{"formula": "rhombohedral Sc2Hf2Rh3", "sg": "#166", "xc": "r2SCAN", "mean Sc Bader volume [Å³]": 12.3, "mean Hf Bader volume [Å³]": 14.2, "mean Rh Bader volume [Å³]": 26.5}
{"formula": "tetragonal MnFe3Co4", "sg": "#123", "xc": "r2SCAN", "total magnetic moment per atom [μB per atom]": 2.37}
{"formula": "Yb2InGe2", "sg": "P4/mbm", "xc": "r2SCAN", "absorption cross section per unit volume of a small sphere in water from 400 to 700 nm [μm²/μm³]": 15, "absorption cross section per unit volume of a small sphere in water from 700 to 1350 nm [μm²/μm³]": 5.4}
{"formula": "MnPt5Cu4", "sg": "Pmma", "xc": "r2SCAN", "total DOS at the Fermi energy calculated with SOC [per eV per atom]": 0.53, "cohesive energy with SOC [eV atom⁻¹]": 4.69}